Calculated properties

Calculations on a randomly substituted solid solution of Cu0.375Ni0.625WO4 [P2/c, no. 13] with r²SCAN+U yield an average sphere-integrated spin moment magnitude per Ni atom of 1.70 μB and an average sphere-integrated spin moment magnitude per Cu atom of 0.70 μB.

Calculations on a randomly substituted solid solution of Cr0.25Ca0.75O [Fm-3m, no. 225] with r²SCAN yield an average sphere-integrated spin moment magnitude per Cr atom of 3.06 μB.

With r²SCAN, we obtain for a randomly substituted solid solution of CoZr0.267Ga0.733 [Pm-3m, no. 221] an average sphere-integrated spin moment magnitude per Co atom of 1.01 μB.

With r²SCAN, we obtain for a randomly substituted solid solution of Y1.25Gd0.75Ti2O7 [Fd-3m, no. 227] an average sphere-integrated spin moment magnitude per Gd atom of 6.83 μB.

With r²SCAN, we obtain for a randomly substituted solid solution of Pt0.508Fe0.492 [Fm-3m, no. 225] an average sphere-integrated spin moment magnitude per Fe atom of 3.22 μB and an average sphere-integrated spin moment magnitude per Pt atom of 0.36 μB.

With r²SCAN+U, we obtain for a randomly substituted solid solution of Ta2V0.5Cr0.5O6 [P42/mnm, no. 136] an average sphere-integrated spin moment magnitude per Cr atom of 3.07 μB and an average sphere-integrated spin moment magnitude per V atom of 2.15 μB.

With r²SCAN, we obtain for a randomly substituted solid solution of V0.75Cr2.25Ge [Pm-3n, no. 223] an average sphere-integrated spin moment magnitude per Cr atom of 1.78 μB and an average sphere-integrated spin moment magnitude per V atom of 0.74 μB.

With r²SCAN, we obtain for a randomly substituted solid solution of Ge0.25Ru0.75O2 [P42/mnm, no. 136] an average sphere-integrated spin moment magnitude per Ru atom of 0.91 μB.

With r²SCAN, we obtain for a random alloy of Cr0.5Zr0.5B2 [P6/mmm] an average sphere-integrated spin moment magnitude per Cr atom of 2.25 μB.

With r²SCAN+rVV10, we obtain for a random alloy of Mo0.875Cr0.125Te2 [P63/mmc] an average sphere-integrated spin moment magnitude per Cr atom of 2.50 μB and an average sphere-integrated spin moment magnitude per Mo atom of 0.12 μB.

With r²SCAN+U, we obtain for a randomly substituted solid solution of LuCr0.25Ni0.75O3 [P21/c, no. 14] an average sphere-integrated spin moment magnitude per Cr atom of 1.74 μB and an average sphere-integrated spin moment magnitude per Ni atom of 1.30 μB.

With r²SCAN+U, we obtain for a randomly substituted solid solution of Cu0.5Ni0.5Nb2O6 [Pbcn, no. 60] an average sphere-integrated spin moment magnitude per Cu atom of 0.71 μB and an average sphere-integrated spin moment magnitude per Ni atom of 1.70 μB.